DFT results

Q: What does DFT (r2SCAN) give for V_Hf[0] (site 2 of 2) in In5Hf4Mg (P4/mmm) (40-atom cell, from the pure elements)?
A: The defect formation enthalpy ΔHf is 1.0 eV.

Q: What does AM05 give for a neutral Co vacancy in ScIrCoB2 (I-4m2) (25-atom cell, from the pure elements) (remark: doubtful: it includes the strain energy of another functional's geometry)?
A: The defect formation enthalpy ΔHf is 2.6 eV.

Task: estimate the DFT (r2SCAN) result for V_Hf[0] in InCuPtHf (F-43m) (32-atom cell, from the pure elements) (remark: doubtful).
Answer: defect formation enthalpy ΔHf 1.3 eV

Task: estimate the DFT (r2SCAN) result for Vac_Ge[0] (next to 3 Ge, 2 Si, 2 Ti and 3 V) in VTi3Ge4Si4 (C2) (36-atom cell, from the pure elements).
Answer: defect formation enthalpy ΔHf 1.5 eV

Q: What does optB88-vdW give for V_Zn[0] in ZnRh2Sr3 (R-3c) (24-atom cell, from the pure elements) (remark: doubtful: it includes the strain energy of another functional's geometry)?
A: The defect formation enthalpy ΔHf is 1.8 eV.

Task: estimate the optB88-vdW result for P_As[0] in Al3InP3As (Pmm2) (64-atom cell, from the pure elements) (remark: doubtful: it includes the strain energy of another functional's geometry).
Answer: defect formation enthalpy ΔHf -0.3 eV

Task: estimate the DFT (r2SCAN) result for V_Sn[0] (3-fold site) in Sn2Ge2STe3 (R3m) (32-atom cell, from the pure elements) (remark: doubtful).
Answer: defect formation enthalpy ΔHf 0.4 eV

Q: What does DFT (r2SCAN) give for P_Cu[0] in Cu4La3P4O2 (I4/mmm) (26-atom cell, from the pure elements)?
A: The defect formation enthalpy ΔHf is 1.9 eV.

Q: What does DFT (r2SCAN) give for a neutral In-on-Ga antisite (next to 3 As and 1 Sb) in In2Ga3As3Sb2 (Cm) (30-atom cell, from the pure elements)?
A: The defect formation enthalpy ΔHf is 0.0 eV.

Q: What does PET-OMAD-S (machine-learned potential) give for a neutral In-on-Ru antisite (next to 6 Ru and 8 Ta) in Ta2Ru3In (P4/mmm) (24-atom cell, from the pure elements)?
A: The defect formation enthalpy ΔHf is 2.7 eV.

Task: estimate the hybrid DFT (HSE06) result for a neutral S vacancy (site 2 of 4) in Cu4MnSi2S7 (P1) (28-atom cell, from the pure elements).
Answer: defect formation enthalpy ΔHf 2.9 eV

Q: What does DFT (r2SCAN) give for V_N[0] in Be2BaN2 (I4/mcm) (30-atom cell, from the pure elements)?
A: The defect formation enthalpy ΔHf is 4.5 eV.

Task: estimate the MS-B86bl result for Al_Nb[0] (5-fold site) in Nb2AlScO8 (Cm) (36-atom cell, from the pure elements) (remark: doubtful: it includes the strain energy of another functional's geometry).
Answer: defect formation enthalpy ΔHf 4.3 eV

Q: What does DFT (r2SCAN) give for Cu_Au[0] (site 1 of 3) in CuAu4Sr2Si3 (P-4m2) (30-atom cell, from the pure elements)?
A: The defect formation enthalpy ΔHf is 0.4 eV.

Q: What does MS0 give for Mo_Al[0] in Al2Mo5W (P-4m2) (32-atom cell, from the pure elements) (remark: doubtful: it includes the strain energy of another functional's geometry)?
A: The defect formation enthalpy ΔHf is 1.8 eV.

Q: What does PET-OMat-S (machine-learned potential) give for V_Nb[0] in NbHfAlO6 (P4_2nm) (36-atom cell, from the pure elements)?
A: The defect formation enthalpy ΔHf is 15.5 eV.

Task: estimate the DFT (r2SCAN) result for a neutral Bi vacancy (12-fold site) in La7Bi3N2 (I4/mmm) (24-atom cell, from the pure elements).
Answer: defect formation enthalpy ΔHf 4.2 eV

Task: estimate the optB86b-vdW result for V_Se[0] (site 3 of 4) in MoWSe4 (R3m) (24-atom cell, from the pure elements) (remark: doubtful: it includes the strain energy of another functional's geometry).
Answer: defect formation enthalpy ΔHf 3.1 eV

Q: What does DFT (LDA) give for Vac_Ni[0] (8-fold site) in Ni2VTe3 (P2_1/m) (24-atom cell, from the pure elements) (remark: doubtful: it includes the strain energy of another functional's geometry)?
A: The defect formation enthalpy ΔHf is 0.7 eV.

Task: estimate the hybrid DFT (HSE06) result for V_Ga[0] (site 6 of 6) in AlGa6As4Sb3 (Cm) (42-atom cell, from the pure elements) (remark: doubtful: it includes the strain energy of another functional's geometry).
Answer: defect formation enthalpy ΔHf 3.2 eV

Q: What does PET-MAD-S 1.6 (machine-learned potential) give for a neutral Mg vacancy in MgSc2Hf (R-3m) (36-atom cell, from the pure elements)?
A: The defect formation enthalpy ΔHf is 1.3 eV.

Task: estimate the MACE-MPA-0 (machine-learned potential) result for a neutral Pt-on-Al antisite in Pt6PdAl (P4/mmm) (32-atom cell, from the pure elements).
Answer: defect formation enthalpy ΔHf 2.7 eV

Q: What does SevenNet-0 (machine-learned potential) give for V_Ag[0] (site 3 of 7) in GaAg14Ge (Amm2) (32-atom cell, from the pure elements)?
A: The defect formation enthalpy ΔHf is 0.6 eV.

Q: What does DFT (PBEsol) give for La_i[0] in SnPt3La (P4mm) (30-atom cell, from the pure elements)?
A: The defect formation enthalpy ΔHf is -0.7 eV.

Task: estimate the PET-OMat-S (machine-learned potential) result for Ge_Cu[0] (site 2 of 3) in Cu5Ge (C2/m) (36-atom cell, Cu-rich).
Answer: defect formation enthalpy ΔHf 0.4 eV

Q: What does r2SCAN+D3(BJ) give for V_Te[0] (site 1 of 2) in TaTe2H (R3m) (28-atom cell, from the pure elements)?
A: The defect formation enthalpy ΔHf is 2.2 eV.

Task: estimate the DFT (PBEsol) result for B_Hg[0] in HgB2SnO6 (R-3) (40-atom cell, from the pure elements).
Answer: defect formation enthalpy ΔHf -0.3 eV

Q: What does DFT (r2SCAN) give for V_Sn[0] (site 2 of 5) in Sn5Ge3Si4 (Pm) (24-atom cell, from the pure elements)?
A: The defect formation enthalpy ΔHf is 1.8 eV.

Task: estimate the rVV10 result for V_Se[0] (site 2 of 5) in W3TaSe5Te3 (P3m1) (48-atom cell, from the pure elements).
Answer: defect formation enthalpy ΔHf 3.4 eV

Task: estimate the DFT (r2SCAN) result for V_Zr[0] (site 2 of 2) in Zr4C2SbS (P-6m2) (32-atom cell, from the pure elements).
Answer: defect formation enthalpy ΔHf 4.1 eV

Q: What does DFT (r2SCAN) give for V_La[0] in LaK2RbBr6 (R3) (40-atom cell, from the pure elements)?
A: The defect formation enthalpy ΔHf is 11.9 eV.

Q: What does BEEF-vdW give for Zn_Rh[0] (4-fold site) in ZnRh3La2Ge4 (P-4m2) (30-atom cell, from the pure elements) (remark: doubtful: it includes the strain energy of another functional's geometry)?
A: The defect formation enthalpy ΔHf is 0.4 eV.